First-principles data

Q: What does DFT (PBEsol) give for tetragonal Pt6MnCr (P4/mmm, tetragonal)?
A: The cell volume per atom is 14.4 Å^3/atom.

Task: estimate the SevenNet-0 (machine-learned potential) result for V4CoNi3Si4 (Pmm2).
Answer: lowest zone-center optical phonon frequency (negative if imaginary) -61.42 cm⁻¹

Task: estimate the MEAM (force field) result for Mn3Fe2Ni2 (R3m).
Answer: elastic modulus C44 42.92 GPa and ν (Hill average) 0.351

Task: estimate the PET-OMat-S (machine-learned potential) result for monoclinic ZnAgCuSiSe2Te2 (C2, monoclinic).
Answer: ΔH_f -0.25 eV/atom

Q: What does EAM (force field) give for orthorhombic AlCuAgPt (Pmmm, orthorhombic) (remark: doubtful: it relaxed to a cell whose proportions differ from the given one's by over 8%)?
A: The cell volume per atom is 14.6 Å^3/atom.

Task: estimate the HSE06 hybrid DFT result for Cd4Se3Te (R3m).
Answer: calculated bandgap 0.92 eV

Q: What does r2SCAN meta-GGA give for hexagonal diamond Si (P63/mmc, hexagonal)?
A: The a is 3.829 Å, the lattice parameter c is 6.336 Å, the density ρ is 2.318 g cm⁻³ and the average nearest-neighbor distance is 2.351 Å.
Experiment gives Si (P63/mmc) a = 3.8, c = 6.28 Å (δ, hP4, metastable, decompressed from β-Si). Experiment gives Si (diamond type, Fd-3m) a density of 2.33 g/cm³.

Task: estimate the rVV10 result for triclinic C8H6ClN (P-1, triclinic) (remark: doubtful).
Answer: reciprocal of the direction-averaged inverse hole effective mass 7.526 m₀

Task: estimate the r²SCAN+rVV10 result for Mn6Cu2In (Immm) (remark: not the ground state; doubtful).
Answer: density of states within about 0.2 eV of the Fermi energy 0.719 states/eV per atom

Q: What does DFT (PBEsol) give for tetragonal NiPt6Fe (P4/mmm, tetragonal) (under biaxial strain of +2% in the (001) plane, other dimensions fixed)?
A: The calculated bandgap is 0.00 eV.

Task: estimate the r²SCAN+D3(BJ) result for monoclinic SbSeCl (Cm, monoclinic) (remark: doubtful: it includes the strain energy of another functional's geometry).
Answer: ΔH_f -0.58 eV/atom

Q: What does DFT-LDA give for monoclinic C4H2N4S4 (C2/c, monoclinic) (external pressure of 6 GPa)?
A: The calculated lowest direct band-gap energy E_dir is 2.587 eV.

Q: What does DFT (PBEsol) give for cubic GaPrO3 (Pm-3m, cubic)?
A: The magnetic moment is 0.40 μ_B/atom.

Q: What does DFT-LDA give for cubic ReKF6 (Fm-3m, cubic)?
A: The magnetic moment is 0.25 μ_B/atom.

Task: estimate the MACE-MPA-0 (machine-learned potential) result for LuMnAl (Imma).
Answer: ΔH_f -0.29 eV/atom

Q: What does r2SCAN meta-GGA give for tetragonal ZrLaN2 (P4/mmm, tetragonal)?
A: The cell volume per atom is 15.2 Å^3/atom.